Calculated properties

[rev-vdW-DF2] step CH₃CNCH₂* → CH₃C* + CH₂N* on the θ phase of CuAl₂, (101) facet, Al/Cu-terminated: N-C distance in the transition state (breaking bond) = 2.10 Å, magnitude of the transition state's imaginary frequency (rigid slab) = 188 cm-1, net Bader charge on the adsorbate in the transition state = -2.82 e, zero-point correction to the forward barrier = -0.10 eV